Computed values

compound	system	method	remark	copper 2p3/2 core-electron binding energy shift (ΔCEBE) from the same level in the substrate [eV]
Cu$_{2}$O(111) (clean surface)	surface Cu atom (bonded to O, and to S of the adsorbate; 0.6 Å below the adsorbate-free surface's top heavy atom) beside intact adsorbed EtSH, coverage 0.81 per nm²	PBEsol ΔSCF on r2SCAN+rVV10 geometries	its lab check passed, but had no case like this; another termination may be more stable; the surface is metastable, as it has a lower form; less sure for a transition metal in a compound	0.79